[hybrid DFT (HSE06)] rhombohedral RbBiSeTe (R3m, rhombohedral): volume = 35.5 Å³/atom
[DFT (r2SCAN)] tetragonal HfSn3O8 (P-4m2, tetragonal), uniaxial strain ∥ [001]: -0.5%: avg. transverse strain ε_T = 0.158 %
[GLLB-SC] rutile SnO2, P = 10 GPa: electron band mass = 0.27 m_0; vs experiment: SnO2 (P42/mnm) at ambient pressure: electron mass 0.3 m_e (density-of-states)
[hybrid DFT (HSE06)] trigonal CaSn2Te3 (P-3m1, trigonal): formation energy = -0.76 eV atom⁻¹